First-principles data

r²SCAN+SOC run on Zn₃Zr (Pm3̄m), Ta-on-Zr substitution, site fraction 1/8 finished: density of states within about 0.4 eV of the Fermi energy = 0.575 states/eV per atom
r²SCAN+D3(BJ) run on monoclinic As₂Se₃, Co-on-As substitution (site 1 of 2), site fraction 1/16 finished: unit-cell edge length a = 4.266 Å, lattice parameter b = 9.954 Å, lattice parameter c = 12.78 Å, ⟨d_NN⟩ (dopant site, 3-fold coordination) = 2.287 Å, per-atom volume change ΔV/V_0 = -2.088 %
rVV10 run on Bi5SbS3Te6 (Cm), sheet, 2 layers finished: cleavage energy E_cl = 0.4 J/m²
LAK run on MnScBiFeO6 (R3) (remark: doubtful: it includes the strain energy of another functional's geometry) finished: formation enthalpy = -2.2 eV atom⁻¹